DFT results

When an In atom (bonded to 5 O; 3.55 Å from the defect) at an O vacancy (charge 0; the missing O was bonded to 2 In, 1 Ga and 1 Zn; nearest metals Zn at 1.8 Å, Ga at 1.9 Å, In at 2.6 Å, In at 2.6 Å and Ga at 3.3 Å) in low-density amorphous InGaZnO₄ (4.75 g/cm³) is calculated with DFT (r2SCAN) (remark: not checked against measurements; a learned potential made the glass; with the core hole its sign may differ), the initial-state contribution to the In 1s binding energy shift from the average over In atoms in the defect-free film is -0.47 eV and the change in the atom's initial-state In 1s binding energy on introducing the defect is -0.02 eV.